1. TiTaSi4 in P2/c, (001) surface, 8.3 Å film: PBEsol electronic DOS in a window of about ±0.2 eV centered on the Fermi energy 0.534 states/eV per atom
2. ordered Ta0.5Nb0.5, slab model of the (010) surface, ~14 Å thick ({110} of the parent cubic lattice), outermost Nb replaced by Hf: SCAN electronic DOS in a window of about ±0.2 eV centered on the Fermi energy 1.369 states/eV per atom
3. Al3Ag in Pm-3m: revPBE electronic DOS in a window of about ±0.2 eV centered on the Fermi energy 0.341 states/eV per atom, mean Fermi speed 12.93 10⁵ m/s
4. L12 MnPt3 in Pm-3m, (111) surface, 6.8 Å film: PBE electronic DOS in a window of about ±0.2 eV centered on the Fermi energy 1.078 states/eV per atom, DOS spin polarization near E_F -6.01 %, maximum local spin moment 4.059 Bohr magnetons